- CeNi2Ge2 (I4/mmm): r2SCAN meta-GGA density of states within about 0.4 eV of the Fermi level 1.786 states/eV per atom, spin polarisation near the Fermi level 33.26 %, largest spin moment on one atom 0.332 μB
- (100) ZrMnPt$_{2}$ surface (I$\bar{4}$m2, #119), 3.9 Å film: r2SCAN meta-GGA (remark: doubtful: it includes the strain energy of another functional's geometry) surface energy 1.77 J/m²
- Sr$_{4}$Mg$_{3}$Ag, (110) film, about 11 Å thick (on the ordered crystal's own axes): GGA-PBEsol density of states within about 0.2 eV of the Fermi level 0.965 states/eV per atom
- ordered Cd$_{0.5}$Hg$_{0.5}$Se$_{0.75}$Te$_{0.25}$ (P1, #1), neutral Se vacancy defect (site 3 of 3), 32-atom cell, from the pure elements: WC (remark: doubtful: it includes the strain energy of another functional's geometry) defect formation energy 2.77 eV